Task: estimate the rev-vdW-DF2 result for HI/HfSi(210) (Si termination, lattice parameters b < c < a) (remark: this method missed its lab check on binding energies).
Answer: Gibbs adsorption energy within the harmonic approximation at 200 °C and 10 Pa 0.35 eV, Gibbs adsorption energy within the harmonic approximation at 300 °C and 10 Pa 0.57 eV and Gibbs adsorption energy within the harmonic approximation at 400 °C and 10 Pa 0.78 eV

Task: estimate the optB88-vdW//rev-vdW-DF2 result for SiF2* on W(110) (remark: the same calculation in rev-vdW-DF2 missed its lab check on binding energies).
Answer: Gibbs adsorption energy within the harmonic approximation at 200 °C and 10 Pa -1.12 eV, Gibbs adsorption energy within the harmonic approximation at 300 °C and 10 Pa -0.87 eV and Gibbs adsorption energy within the harmonic approximation at 400 °C and 10 Pa -0.62 eV

Task: estimate the rev-vdW-DF2 result for Al(C2H5)F2 on the mixed aluminum/rhodium-terminated RhAl (110) surface (remark: this method missed its lab check on binding energies).
Answer: Gibbs adsorption energy within the harmonic approximation at 200 °C and 10 Pa -0.53 eV, Gibbs adsorption energy within the harmonic approximation at 300 °C and 10 Pa -0.25 eV and Gibbs adsorption energy within the harmonic approximation at 400 °C and 10 Pa 0.02 eV

Q: What does optB88-vdW//rev-vdW-DF2 give for PF3 adsorbed on Pt(111) (remark: the same calculation in rev-vdW-DF2 missed its lab check on binding energies)?
A: The Gibbs adsorption energy within the harmonic approximation at 200 °C and 10 Pa is -0.43 eV, the Gibbs adsorption energy within the harmonic approximation at 300 °C and 10 Pa is -0.17 eV and the Gibbs adsorption energy within the harmonic approximation at 400 °C and 10 Pa is 0.07 eV.

Q: What does optB88-vdW//rev-vdW-DF2 give for Ru(acac)3(ads) on Ru(10-15) (acac: acetylacetonate) (remark: the same calculation in rev-vdW-DF2 missed its lab check on binding energies)?
A: The Gibbs adsorption energy within the harmonic approximation at 200 °C and 10 Pa is -3.89 eV, the Gibbs adsorption energy within the harmonic approximation at 300 °C and 10 Pa is -3.51 eV and the Gibbs adsorption energy within the harmonic approximation at 400 °C and 10 Pa is -3.13 eV.

Task: estimate the rev-vdW-DF2 result for atomic I adsorbed on Ni-terminated δ-Ni2Si(100) (axes b < a < c) (remark: this method missed its lab check on binding energies).
Answer: Gibbs adsorption energy within the harmonic approximation at 200 °C and 10 Pa -2.11 eV, Gibbs adsorption energy within the harmonic approximation at 300 °C and 10 Pa -1.90 eV and Gibbs adsorption energy within the harmonic approximation at 400 °C and 10 Pa -1.70 eV

Task: estimate the optB88-vdW//rev-vdW-DF2 result for CH3 adsorbed on Si-terminated ZrSi2(021) (axes c < a < b) (remark: the same calculation in rev-vdW-DF2 missed its lab check on binding energies).
Answer: Gibbs adsorption energy within the harmonic approximation at 200 °C and 10 Pa -1.50 eV, Gibbs adsorption energy within the harmonic approximation at 300 °C and 10 Pa -1.26 eV and Gibbs adsorption energy within the harmonic approximation at 400 °C and 10 Pa -1.02 eV

Task: estimate the rev-vdW-DF2 result for Ni(CH2CHCH2)Cp adsorbed on Ni/Si-terminated NiSi(010) (axes b < a < c) (remark: this method missed its lab check on binding energies).
Answer: Gibbs adsorption energy within the harmonic approximation at 200 °C and 10 Pa -0.74 eV, Gibbs adsorption energy within the harmonic approximation at 300 °C and 10 Pa -0.45 eV and Gibbs adsorption energy within the harmonic approximation at 400 °C and 10 Pa -0.17 eV

Task: estimate the r²SCAN+rVV10//rev-vdW-DF2 result for SiCl3I bound to the silicon-terminated (10-11) face of hexagonal-phase MoSi2 (remark: the same calculation in rev-vdW-DF2 missed its lab check on binding energies).
Answer: Gibbs adsorption energy within the harmonic approximation at 200 °C and 10 Pa 0.73 eV, Gibbs adsorption energy within the harmonic approximation at 300 °C and 10 Pa 0.99 eV and Gibbs adsorption energy within the harmonic approximation at 400 °C and 10 Pa 1.24 eV

Task: estimate the RPBE//rev-vdW-DF2 result for BH2OH* on Mo(110) (remark: the same calculation in rev-vdW-DF2 missed its lab check on binding energies).
Answer: Gibbs adsorption energy within the harmonic approximation at 200 °C and 10 Pa -0.18 eV, Gibbs adsorption energy within the harmonic approximation at 300 °C and 10 Pa 0.09 eV and Gibbs adsorption energy within the harmonic approximation at 400 °C and 10 Pa 0.35 eV

Task: estimate the optB88-vdW//rev-vdW-DF2 result for H2 adspecies on the Si-terminated (011) surface of PtSi (cell axes b < a < c) (remark: the same calculation in rev-vdW-DF2 missed its lab check on binding energies).
Answer: Gibbs adsorption energy within the harmonic approximation at 200 °C and 10 Pa 0.64 eV, Gibbs adsorption energy within the harmonic approximation at 300 °C and 10 Pa 0.78 eV and Gibbs adsorption energy within the harmonic approximation at 400 °C and 10 Pa 0.91 eV

Task: estimate the optB88-vdW//rev-vdW-DF2 result for SiCl(CH3)3* on Co(0001) (remark: the same calculation in rev-vdW-DF2 missed its lab check on binding energies).
Answer: Gibbs adsorption energy within the harmonic approximation at 200 °C and 10 Pa 0.53 eV, Gibbs adsorption energy within the harmonic approximation at 300 °C and 10 Pa 0.76 eV and Gibbs adsorption energy within the harmonic approximation at 400 °C and 10 Pa 1.00 eV